Calculated properties

Crystal & Space group & Method & Colour CIELAB (L*) & Colour CIELAB (a*) & Colour CIELAB (b*) & Colour CIELAB (C*) \\
\hline
tetragonal BaCaAu$_{2}$In & I-4m2 & r2SCAN meta-GGA & 79 & 6 & 4 & 7 \\